First-principles data

the gas-phase reaction HfCpCl3 + SiH(NH2)3 → HfHCl3 + Si(NH2)3(cyclo[CHCHCHCHCH]), second reactant: a molecular model of a hydride on nitride; surface modeled: silicon nitride
functional: transition-state theory with Eckart tunneling on ωB97M-V//ωB97X-D3(BJ)
remark: not checked against measurements; another of the model's groups binds in the highest saddle, which may lie too low
log10 P_rxn (per collision, T = 100 °C, high-pressure limit): -26.6
log10 P_rxn (per collision, T = 200 °C, high-pressure limit): -22.6
log10 P_rxn (per collision, T = 300 °C, high-pressure limit): -20.0
log10 P_rxn (per collision, T = 400 °C, high-pressure limit): -18.2

clean NiAl(110) surface, surface Al atom (bonded to 6 Ni and 4 Al, and to N of the adsorbate; level with the adsorbate-free surface's top heavy atom) beside intact adsorbed Co(CO)3(NO), adsorption density 1.08 nm⁻²
functional: PBEsol ΔSCF on r2SCAN+rVV10 geometries
remark: its lab check passed, but had no case like this
EB(Al 2p3/2) − EB(substrate Al 2p3/2): 0.00 eV